Simulation summary

Compound, System, Theory, Remark, "Et − Ev (+2/+1), 4H-SiC [eV]", EC − ε(+2/+1) of 4H-SiC [eV], "Et − Ev (+2/+1), a-SiO2 [eV]", (+2/+1) charge transition level below the CBM of amorphous SiO2 [eV]
interstitial C near the interface of nitrided SiO2 on the polar faces of 4H-SiC, "0.6 Å into the amorphous SiO2 from interface 2, the C face, (000-1), of 4H-SiC against nitrided SiO2, bonded to 1 C + 3 Si at charge +2, bonded to 1 C + 2 Si at charge -4", HSE06, one site in one model; a metastable level; its depth differs with its charge; this method missed its lab check, 0.48, 2.65, 2.76, 4.72